{"compound": "hexagonal SiGe", "space_group": "P63/mmc", "system": "at 4 GPa", "method": "GFN1-xTB (tight binding)", "density of states at the Fermi level [states/eV per atom]": 0.468, "mean Fermi velocity [10⁵ m/s]": 6.263, "enthalpy relative to the zinc blende structure [meV/atom]": 258.4}
{"compound": "tetragonal CdGeS2", "space_group": "I4/mcm", "method": "PBE", "density of states at the Fermi level [states/eV per atom]": 0.363}
{"compound": "IrPd3", "space_group": "P-6m2", "method": "PBE", "density of states at the Fermi level [states/eV per atom]": 1.775}
{"compound": "cubic GeSb (germanium antimonide)", "space_group": "Fm-3m", "system": "biaxial ε∥ = +3%, (001) plane", "method": "PBE", "density of states at the Fermi level [states/eV per atom]": 0.555, "mean Fermi velocity [10⁵ m/s]": 13.37, "energy relative to the unstrained cell [meV/atom]": 19.12, "mean in-plane stress, positive in tension [GPa]": 3.831}
{"compound": "zeta′-Ag2Ga", "method": "SCAN", "density of states at the Fermi level [states/eV per atom]": 0.281}
{"compound": "L12 Pt3In", "system": "biaxial ε∥ = +1.6%, (111) plane", "method": "LDA", "density of states at the Fermi level [states/eV per atom]": 0.782, "mean Fermi velocity [10⁵ m/s]": 3.924, "energy relative to the unstrained cell [meV/atom]": 8.810, "mean in-plane stress, positive in tension [GPa]": 5.400}
{"compound": "monoclinic PdPtGeSi", "space_group": "Pm", "system": "at 10 GPa", "method": "PBE", "density of states at the Fermi level [states/eV per atom]": 0.241}
{"compound": "monoclinic HfSeTe", "space_group": "C2/m", "method": "PBE+D3(BJ)", "density of states at the Fermi level [states/eV per atom]": 0.137}
{"compound": "Ni2GeSi", "space_group": "Pmc21", "method": "PBE", "density of states at the Fermi level [states/eV per atom]": 0.281}
{"compound": "Cu3Au-type MnNi3", "system": "biaxial ε∥ = +0.5%, (111) plane", "method": "PBEsol", "density of states at the Fermi level [states/eV per atom]": 1.058, "mean Fermi velocity [10⁵ m/s]": 2.341, "spin polarisation near the Fermi level [%]": 3.87, "largest spin moment on one atom [μB]": 3.078, "energy relative to the unstrained cell [meV/atom]": 0.688, "mean in-plane stress, positive in tension [GPa]": 2.201, "expt.": "unstrained MnNi3 (Pm-3m): ordered moment = 3.2 μB (for Mn, ordered alloy)"}
{"compound": "Mg3Al4", "space_group": "C2/m", "system": "+2% biaxial strain in the (001) plane, other dimensions held", "method": "r2SCAN", "density of states at the Fermi level [states/eV per atom]": 0.368}
{"compound": "orthorhombic TiVSi2", "space_group": "Cmmm", "system": "at 12 GPa", "method": "LAK", "density of states at the Fermi level [states/eV per atom]": 0.566, "mean Fermi velocity [10⁵ m/s]": 3.886}
{"compound": "monoclinic CoNi3Si4", "space_group": "Pm", "method": "PBE", "density of states at the Fermi level [states/eV per atom]": 0.252}
{"compound": "orthorhombic Cu5CoSn2", "space_group": "Pmm2", "method": "r2SCAN", "density of states at the Fermi level [states/eV per atom]": 0.516}
{"compound": "tetragonal Pb2HfNbO6", "space_group": "P4/mmm", "system": "uniaxial strain ∥ [001]: -1%", "method": "PBE", "remark": "doubtful", "density of states at the Fermi level [states/eV per atom]": 0.407}
{"compound": "monoclinic Ni2PAs", "space_group": "C2/m", "system": "at 8 GPa", "method": "PBEsol", "density of states at the Fermi level [states/eV per atom]": 0.417}
{"compound": "orthorhombic TlInAsBr", "space_group": "Fmmm", "system": "+2% (100) biaxial strain, out-of-plane dimension fixed", "method": "rVV10", "density of states at the Fermi level [states/eV per atom]": 0.189}
{"compound": "hexagonal Mn3Co3AsP2", "space_group": "P-62m", "system": "+6.75% shear, axes [1-100] and [11-20]", "method": "PW91", "density of states at the Fermi level [states/eV per atom]": 0.508, "spin polarisation near the Fermi level [%]": -30.90, "largest spin moment on one atom [μB]": 2.903}
{"compound": "tetragonal Ti2CN", "space_group": "P4/mmm", "system": "uniaxial strain ∥ [100]: +2%", "method": "PBE", "density of states at the Fermi level [states/eV per atom]": 0.325, "mean Fermi velocity [10⁵ m/s]": 5.876, "energy relative to the unstrained cell [meV/atom]": 5.603, "uniaxial stress, positive in tension [GPa]": 8.848}
{"compound": "rhombohedral Ge2Sn3Si3", "space_group": "R3m", "system": "at 0.5 GPa", "method": "PBE+D3(BJ)", "density of states at the Fermi level [states/eV per atom]": 0.028}
{"compound": "rhombohedral TlBPAs", "space_group": "R3m", "system": "with the lattice vectors of InBPAs", "method": "r2SCAN", "density of states at the Fermi level [states/eV per atom]": 0.076}
{"compound": "tetragonal Fe2CoNi", "space_group": "P4/mmm", "system": "uniaxial strain ∥ [100]: -2.25%", "method": "LDA", "density of states at the Fermi level [states/eV per atom]": 1.314, "mean Fermi velocity [10⁵ m/s]": 2.673, "spin polarisation near the Fermi level [%]": -9.36, "largest spin moment on one atom [μB]": 2.349}
{"compound": "trigonal Ge2InGaTe5", "space_group": "P3m1", "system": "at 2 GPa", "method": "rVV10", "density of states at the Fermi level [states/eV per atom]": 0.379}
{"compound": "hexagonal MoReS4", "space_group": "P-6m2", "method": "r2SCAN", "density of states at the Fermi level [states/eV per atom]": 0.876}